crystal	case	theory	remark	result
near-interfacial oxygen vacancy in the HfSiO4/Si(001) system	7.1 Å into the amorphous HfSiO4 from interface 1, the upper (001) face of Si against HfSiO4, total charge 0, reaction: the O vacancy + H2 → 2 H on its cations	r²SCAN+rVV10	one path at one site in one model; not checked against measurements	activation energy of the forward reaction 0.65 eV; reverse activation energy 1.12 eV; ΔE_rxn -0.48 eV
Si dangling-bond defect of the Si_2O≡Si type near the interface of HfO2 on Si(001)	0.4 Å into the Si from interface 1, the upper (001) face of Si against HfO2, total charge 0, reaction: Si• + H2O → Si-OH + H	r²SCAN	one path at one site in one model; the released atom ends up bonded, not free; HSE06 and r2SCAN have different tops; not checked against measurements	activation energy of the forward reaction 1.32 eV; reverse activation energy 1.65 eV
O vacancy near the o-HfO2(100)/a-SiO2 interface	0.3 Å into the orthorhombic HfO2 from interface 1, total charge 0, reaction: the O vacancy + H2 → 2 H on its cations	HISS	one path at one site in one model; the bonds that change differ from those named; not checked against measurements	activation energy of the forward reaction 1.47 eV; reverse activation energy 2.05 eV; ΔE_rxn -0.58 eV
O vacancy near the amorphous SiO2/β-Ga2O3(-201) interface	5.1 Å into the amorphous SiO2 from interface 1, total charge 0, reaction: Si-Si + H2O → Si-OH + H-Si	r²SCAN	one path at one site in one model; an end point may not be fully relaxed; not checked against measurements	activation energy of the forward reaction 1.24 eV
regular aluminum–oxygen bond near the interface of Al2O3 on As-terminated GaAs(001)	2.7 Å into the amorphous Al2O3 from interface 1, the upper As-terminated (001) face of GaAs against Al2O3, total charge 0, reaction: Al-O + H2 → Al-H + H-O	HSE06	one path at one site in one model; the bonds that change differ from those named; not checked against measurements	activation energy of the forward reaction 0.93 eV; reverse activation energy 0.75 eV; ΔE_rxn 0.18 eV
near-interfacial oxygen vacancy in the GeO2/Ge(001) system	2.1 Å into the amorphous GeO2 from interface 1, total charge 0, reaction: Ge-Ge + H2O → Ge-OH + H-Ge	r²SCAN	one path at one site in one model; not checked against measurements	activation energy of the forward reaction 1.58 eV; reverse activation energy 0.78 eV; ΔE_rxn 0.80 eV
Si₂Ge-back-bonded Ge dangling bond near the interface of SiO2 with strain-free Si0.75Ge0.25(001)	1.4 Å into the Si0.75Ge0.25 from interface 1, total charge 0, reaction: Ge• + H2O → Ge-OH + H	r²SCAN+rVV10	one path at one site in one model; the released atom ends up bonded, not free; more than one step, with one saddle converged; not checked against measurements	activation energy of the forward reaction 1.63 eV
O vacancy near the SiO2/Si(001) interface (model 3)	5.7 Å into the amorphous SiO2 from interface 1, total charge 0, reaction: Si-Si + H2O → Si-OH + H-Si	HISS	one path at one site in one model; not checked against measurements	activation energy of the forward reaction 1.13 eV; reverse activation energy 3.39 eV; ΔE_rxn -2.26 eV
O vacancy near the Al2O3/cation-terminated In0.5Ga0.5As(001) interface	1.0 Å into the amorphous Al2O3 from interface 1, the upper cation-terminated (001) face of In0.5Ga0.5As against Al2O3, total charge +2, reaction: H in the O vacancy + H on a nearby anion → the vacancy + H2	HISS	one path at one site in one model; not checked against measurements	activation energy of the forward reaction 0.90 eV; reverse activation energy 0.39 eV; ΔE_rxn 0.50 eV
an O dangling bond (backed by one Hf) near the interface of amorphous HfO2 on monolayer MoS2	1.4 Å into the amorphous HfO2 from interface 1, total charge 0, reaction: O-H + H′2 → O-H′ + HH′	r²SCAN+rVV10	one path at one site in one model; more than one step, with one saddle converged; not checked against measurements	activation energy of the forward reaction 1.19 eV; reverse activation energy 1.19 eV
O vacancy near the interface of SiO2 on a Si0.5Ge0.5(001) layer strained to the Si lattice	0.9 Å into the Si0.5Ge0.5 from interface 1, total charge 0, reaction: Si-Si + HCl → Si-Cl + H-Si	HSE06	one path at one site in one model; not checked against measurements	activation energy of the forward reaction 0.64 eV; reverse activation energy 1.95 eV; ΔE_rxn -1.31 eV
Si DB backed by three C atoms near the 4H-SiC(1-100)/SiO2 interface	0.2 Å into the 4H-SiC from interface 1, total charge 0, reaction: Si• + H2O → Si-OH + H	RPBE	one path at one site in one model; not checked against measurements	activation energy of the forward reaction 1.25 eV
an O vacancy near the interface of Al2O3 on 4H-SiC(0001)	5.4 Å into the amorphous Al2O3 from interface 1, the Si face, (0001), of 4H-SiC against Al2O3, total charge +1, reaction: H in the O vacancy → the vacancy + H on a nearby anion	r²SCAN	one path at one site in one model; not checked against measurements	activation energy of the forward reaction 2.29 eV
a regular Al-O bond near the interface of Al2O3 on Ge(001)	0.9 Å into the amorphous Al2O3 from interface 1, the upper (001) face of Ge against Al2O3, total charge 0, reaction: Al-O + HF → Al-F + H-O	r²SCAN+rVV10	one path at one site in one model; a route with other bond changes is lower; not checked against measurements	activation energy of the forward reaction 0.99 eV
vacant O site near the interface between SiO2 and relaxed Si0.25Ge0.75(001)	0.1 Å into the Si0.25Ge0.75 from interface 1, total charge 0, reaction: Si-Si + HF → Si-F + H-Si	r²SCAN	one path at one site in one model; an end point may not be fully relaxed; the path dips below its start; not checked against measurements	activation energy of the forward reaction 1.73 eV
V_O defect in the interface region of Al2SiO5 on GaN(0001)	3.0 Å into the amorphous Al2SiO5 from interface 1, the Ga face, (0001), of GaN against Al2SiO5, total charge 0, reaction: the O vacancy + H2 → 2 H on its cations	r²SCAN+rVV10	one path at one site in one model; may include a change elsewhere in the stack; not checked against measurements	activation energy of the forward reaction 0.84 eV; reverse activation energy 1.34 eV; ΔE_rxn -0.51 eV